NbSe2Br2 (C2/m), P substituting for Se (site 1 of 2), 1 in 20 | vdW-DF-cx | net magnetic moment of the simulation cell (spin only) 0.998 μ_B | maximum local spin moment 0.365 μ_B
Rb2P3 (Fmmm), neutral H interstitial, 30-atom cell | v2-sregTM | net magnetic moment of the simulation cell (spin only) 1 μ_B | maximum local spin moment 0.107 μ_B